Simulation summary

[transition-state theory on r2SCAN+rVV10] amorphous Si3N4 with 4.3×10¹⁴ cm⁻² NH2 and 4.3×10¹⁴ cm⁻² NH, bis(acetylacetonato)dioxomolybdenum adsorbed on a full inhibitor layer of acetylacetone (enol) (bound by Hacac + NH2* → C5H7O2* + NH3; 3.4 per nm²), 1.16 nm² supercell (remark: not checked against measurements; crowded by its periodic images; one patch of a glass that a learned potential made; the slab has a lower form; with estimated vibrations): E_a(molecular desorption, 250 °C) in the Arrhenius rate law = 0.98 eV, log10 of the desorption prefactor of the molecularly adsorbed species in s⁻¹ at 250 °C = 18.6, base-10 logarithm of the rate constant for desorption of the intact molecule in s⁻¹ at 150 °C = 6.9, base-10 logarithm of the rate constant for desorption of the intact molecule in s⁻¹ at 250 °C = 9.1, base-10 logarithm of the rate constant for desorption of the intact molecule in s⁻¹ at 350 °C = 10.6